Computed values

SiO2 on InGaZnO4 (both amorphous), mean line of the regular In atoms inside the amorphous InGaZnO4 in a stack by r2SCAN ΔSCF on HSE06 geometries (remark: one small model of the interface) → In 3d core-level shift vs. InCl3 gas (solid BE from the a-InGaZnO4 VBM, gas BE from the vacuum level) -10.46 eV